First-principles data

When ZrFeH [Pmma] is calculated with HISS, the theoretical band gap is 0.00 eV.
When 1T-VSe2 [P-3m1] (at a pressure of 1.5 GPa) is calculated with HSEsol, the theoretical band gap is 0.00 eV.